DFT results

DFT (PBEsol) gives NaTlSeTe (I212121) a calculated minimum direct band gap of 0.680 eV.

DD-r²SCANH predicts that rhombohedral Ca$_{3}$Bi$_{2}$Se$_{6}$ (R-3m, #166) has a calculated minimum direct band gap of 1.770 eV.

HSE06 hybrid DFT predicts that trigonal CaMg$_{5}$P$_{4}$ (P-3m1, #164) (biaxially strained by +1.6% in the (0001) plane) has a calculated minimum direct band gap of 2.544 eV, a strain energy E$_{s}$ of 4.850 meV atom⁻¹ and a mean in-plane normal stress in the tension-positive convention of 2.314 GPa.

HSE06 hybrid DFT gives La2Br4ICl (Amm2) (+1.2% shear strain between [010] and [100]) a calculated minimum direct band gap of 3.424 eV.